First-principles data

| Compound | Symmetry | System | Method | Remark | Result |
|---|---|---|---|---|---|
| reaction Al(EtCp)I* → AlI* + (EtCp)* on Al/Co-terminated CoAl(110) | - | - | harmonic transition-state theory on RPBE//rev-vdW-DF2 | an adsorbate's ring lies on the surface, and has nearly left its metal | decadic logarithm of the forward rate coefficient in s⁻¹ at 200 °C 9.5; decadic logarithm of the forward rate coefficient in s⁻¹ at 300 °C 10.1; decadic logarithm of the forward rate coefficient in s⁻¹ at 400 °C 10.5 |
| a-SiO2 (1.4 free OH nm⁻²) | - | etch step (*O)2Si(OH)2 + H2O(g) → (*O)Si(OH)3 + *OH (H2O breaking the Si-O back bond, with a neighbouring group of the surface as the proton's relay; once the site has reacted with 1 H2O), scission of the 1.63 Å bond at the Si with starting Si-O bonds of 1.61, 1.63, 1.63 and 1.64 Å, in-plane cell area 1.45 nm² | HSE06-D3(BJ)//r2SCAN+rVV10 with a ωB97M-V cluster correction | r2SCAN+rVV10 missed its lab check on barriers; a higher saddle may lie on the way; one patch of a glass that a learned potential made; one site of one small amorphous model; other bonds change too; the saddle covers only a later part of the step; the surface is metastable, as it has a lower form | Ea (from the adsorbed state) 2.17 eV; transition-state energy relative to the separated reactants 1.49 eV |
| H interstitial near the Si(001) interface with HfSiO4 | - | 0.2 Å into the amorphous HfSiO4 from interface 1, the upper (001) face of Si against HfSiO4, bonded to 1 Si at charge +1, bonded to 1 Si at charge -1, Fermi level at the VBM of Si, against H2 molecules | HISS | one site in one model; its depth differs with its charge; not checked against measurements | E_form(q = -1) 1.82 eV |
| Al3Ni | Pnma, #62 | cementite-type structure, axes c < a < b, in tension along [100], other stresses relaxed | r²SCAN | - | lateral strain normal to both the tensile axis and [010] at 1% elongation -0.3 %; lateral strain normal to both the tensile axis and [010] at 2.5% elongation -0.7 %; lateral strain normal to both the tensile axis and [010] at 5% elongation -1.4 %; lateral strain normal to both the tensile axis and [010] at 7.5% elongation -2.1 %; lateral strain normal to both the tensile axis and [010] at 10% elongation -3.0 %; lateral strain normal to both the tensile axis and [010] at 12.5% elongation -4.0 % |
| Mg substituting for Ru in amorphous Ru46W28N26 | - | mean across local environments, one per site | r²SCAN | a learned potential made the glass | QB(Mg) 1.61 e; V_Bader(Mg) 4.8 Å3; magnetic moment per Mg atom 0 Bohr magnetons; distance from Mg to its nearest neighbor 2.04 Å |
| O on N's site with added H near the interface of pseudomorphic Al0.25Ga0.75N on GaN(0001) | - | 3.4 Å into the Al0.25Ga0.75N from interface 1, the Ga face, (0001), of GaN against Al0.25Ga0.75N | TASK | one site in one model; a metastable level in HSE06; the same calculation in HSE06 missed its lab check | +1/0 trap level above the GaN valence band edge 0.90 eV |
| In–Sb bond oxidation in InCl2(H2O)-SbH2 (InSb cluster model) by aqueous H2O2 | - | 3 extra explicit H2O, [etchant] = 1 M, multistep oxidation pathway | ωB97M-V/C-PCM//B3LYP-D4 | this method missed its lab check; the metal has fewer neighbors than in many solids, so may react far more easily than its film; the metal may hold too few waters; ωB97M-V's barriers on metals are below measured ones | log10(k_Eyring/s⁻¹) per bond at 25 °C with 1 mol/L etchant -6.9 |
| TS1 (aqueous Hf–O cleavage by H2PO4⁻, Hf(OH)3-OHf(OH)3 cluster model of HfO2) | - | 3 further explicit waters, etchant at 1 mol/L, a path on which the metal first binds the new group; at this point: Hf-O forms | B3LYP-D4/C-PCM | - | imaginary frequency magnitude 68 cm-1; forming Hf–O bond distance 3.200 Å |
| a-In–Ga–Zn–O with cation ratio In:Ga:Zn = 3:1:2 | - | hydroxyl's O at interstitial H (charge +1) | LAK with a full core hole on r2SCAN geometries | such values missed their lab check; a learned potential made the glass; some sites aren't minima in HSE06; some sites include a lasting rearrangement of the glass | O K-edge XAS onset energy averaged over the 6 sites coordinated by 3 In (at a cross section of 0.25 Mb, broadened by 1 eV, aligned to the experimental ZnO peak) 533.18 eV; O K-edge XAS centroid (528–548 eV, 1 eV broadening, calibrated to the measured ZnO peak, averaged over 29 sites) 539.31 eV; lowest of 29 site-resolved oxygen K-edge absorption centroids (taken from 528 to 548 eV, spectra broadened by 1 eV and calibrated to the experimental ZnO peak) 538.56 eV; spectral centre of mass of the O K-edge absorption (528 to 548 eV, 1 eV smearing, calibrated using the measured peak of ZnO, maximum among 29 sites) 540.23 eV; O K-edge NEXAFS centroid variability between sites (1 SD, n = 29) 0.32 eV; E_centroid (O K-edge XAS, 528–548 eV, 1 eV broadening, calibrated to expt. ZnO peak, avg. of the 3 sites bonded to 2 In) 539.22 eV |
| β-Si3N4(10-10) with 4.5 NH2 and 4.5 NH per nm² | - | etch step (*N)3SiF + HF(g) + NH3(g) → (*N)2SiF2 + *NH + NH3(g) (HF breaking the Si-N back bond, with NH3 as the proton's relay), 1.32 nm² cell | transition-state theory on HSE06-D3(BJ)//r2SCAN+rVV10 with a ωB97M-V cluster correction | r2SCAN+rVV10 missed its lab check on barriers | log10 of the forward rate constant (s⁻¹) at 25 °C, starting from the adsorbed reactant -9.7; log10 of the forward rate constant (s⁻¹) at 250 °C, starting from the adsorbed reactant -0.4; log10 of the forward rate constant (s⁻¹) at 600 °C, starting from the adsorbed reactant 4.5 |
| wurtzite AlN | P63mc | Ir on Al's site, charge +1, spin 1/2, about C1 symmetry, nucleus: Al with 4 N at 1.87 to 1.92 Å, 3.17 Å from the atom with the most spin | PBEsol on HSE06 geometries | - | aluminum-27 nuclear quadrupole coupling eQV_zz/h 3.58 MHz; ∫(ρ↑ − ρ↓) dV over the atom's Voronoi cell 0.010 electrons |
| a-In–Ga–Zn–O with cation ratio In:Ga:Zn = 5:1:3 | - | O atom (bonded to 3 In and 1 Ga; 3.31 Å from the defect) at interstitial H (charge -1; as H on metal; nearest metals Zn at 1.7 Å, Zn at 1.9 Å, In at 2.3 Å, Ga at 2.4 Å and Zn at 3.1 Å) | LAK on r2SCAN geometries | such values missed their lab check; a learned potential made the glass; usually not the lowest form at this charge | ¹⁷O NMR quadrupolar coupling parameter C_Q 4.50 MHz |
| SeZn | F-43m, #216 | Li in an interstitial site at the intrinsic (111) stacking fault, q = +1 | PBEsol on r2SCAN geometries | not checked against measurements | minimum segregation energy over sites in the planar fault, for the side of the polar fault on which the defect has the lower energy, negative if bound to the fault -0.040 eV; segregation energy (on the site near the fault that is lowest in r2SCAN, but not in this method, negative if bound, from the side of the polar fault on which the guest's energy is lower) 0.005 eV |
| H-terminated Ge(111) (one H per surface Ge atom) | - | etch step (*Ge)2GeF2 + H2O(g) → (*Ge)GeF2(OH) + *GeH (H2O breaking the Ge-Ge back bond; once the site has reacted with 1 HF), 1.25 nm² surface cell | r2SCAN+rVV10 | - | final-state length of the newly formed Ge–O bond 1.78 Å; final-state length of the newly formed Ge–H bond 1.52 Å |
| Si(NH2)3(OSi(OH)3) + H2O → Si(OH)(NH2)3 + Si(OH)4 (in water) | - | undissociated species, c = 1 mol/L, pure H2O as implicit solvent only | DLPNO-CCSD(T)/CBS//B3LYP-D4 plus ωB97M-V/SMD solvation | checked against only a few measurements | Gibbs free energy of reaction at 25 °C 6.3 kJ mol⁻¹ |
| Ag-doped Σ5 (001) twist grain boundary of bcc Mo | - | Mo-site substitution, solute areal density 2.01 nm⁻² | LAK + Landauer transport | the same calculation in r2SCAN missed its lab check on pure metals' clean boundaries; may not be converged | ΔRA relative to the clean boundary 0.17 fΩ m²; specific resistance 1.36 fΩ m²; mean electron reflectivity 61.9 %; Landauer conductance per unit cross-sectional area 0.4561 ×10¹⁵ S/m² |